Calculated properties

Compound	System	Functional	Remark	Result
In-Ga-Zn oxide (amorphous, 1:2:1 metal atomic ratio)	O atom (bonded to 2 Ga and 2 Zn; 2.97 Å from the defect) at interstitial H (charge -1; as H on metal; nearest metals Ga at 1.6 Å, Zn at 2.2 Å, Zn at 2.6 Å, Ga at 3.1 Å and Ga at 3.2 Å)	LAK on r2SCAN geometries	such values missed their lab check; a learned potential made the glass; usually not the lowest form at this charge; includes a lasting rearrangement of the glass	¹⁷O C_Q 1.45 MHz
InSb-I	Pb on the In site, under the most favourable growth conditions for the dopant, Δμ_Pb = -0.07 eV and Δμ_In = -0.41 eV relative to the elemental phases	r2SCAN+rVV10 with HSE06 band edges	an unsure finite-size correction; not checked against measurements	formation energy at the VBM for charge state +1 0.23 eV; formation energy at the VBM for charge state -1 1.74 eV; midgap formation energy 0.41 eV